Computed values

monoclinic C<sub>3</sub>Ca<sub>7</sub>F<sub>8</sub>N<sub>6</sub> (space group C2/m, no. 12)
functional: r2SCAN
ε<sub>∞</sub> (r2SCAN): 2.68

Ga19P7Se13 (space group Cm)
functional: r2SCAN
ε<sub>∞</sub> (r2SCAN): 7.97

PbSn2S5 (space group Pnma)
functional: r2SCAN
ε<sub>∞</sub> (r2SCAN): 7.46

rhombohedral LiO<sub>6</sub>PbVZr (space group R3, no. 146)
functional: r2SCAN
ε<sub>∞</sub> (r2SCAN): 6.08

C2H4B7N7 (space group Pm)
functional: r2SCAN
ε<sub>∞</sub> (r2SCAN): 3.59

monoclinic H<sub>4</sub>PtSr (space group C2/c, no. 15)
functional: r2SCAN
ε<sub>∞</sub> (r2SCAN): 4.94

triclinic Al<sub>2</sub>Cs<sub>2</sub>OSe<sub>3</sub> (space group P-1, no. 2)
functional: r2SCAN
ε<sub>∞</sub> (r2SCAN): 3.31

tetragonal Na<sub>2</sub>Se<sub>4</sub>SnZn (space group I-42m, no. 121)
functional: r2SCAN
ε<sub>∞</sub> (r2SCAN): 6.14

cubic C<sub>3</sub>N<sub>3</sub>RbRu (space group Fm-3m, no. 225)
functional: r2SCAN
ε<sub>∞</sub> (r2SCAN): 3.95

monoclinic AlCaMgNaS<sub>4</sub> (space group Pc, no. 7)
functional: r2SCAN
ε<sub>∞</sub> (r2SCAN): 3.71

wurtzite lithium bromide
functional: r2SCAN
ε<sub>∞</sub> (r2SCAN): 2.65
lab value: LiBr (Fm-3m): electronic permittivity 3.22 (square of refractive index)

Sb2S5 (space group Ama2)
functional: r2SCAN
ε<sub>∞</sub> (r2SCAN): 6.76